Computed values

Calculations on HgZnTe2 in I-42d with r2SCAN with spin-orbit coupling yield an inversion energy by r2SCAN (negative if inverted) of 0.37 eV.